Calculated properties

r²SCAN gives an O atom (bonded to 1 In, 1 Ga and 1 Zn at 1.93 to 2.09 Å) in a-InGaZnO$_4$ (undefected host, quenched structure no. 2) (remark: such values missed their lab check; a learned potential made the glass) a ¹⁷O NMR quadrupolar coupling parameter C_Q of 3.28 MHz and a η (EFG) of 0.54.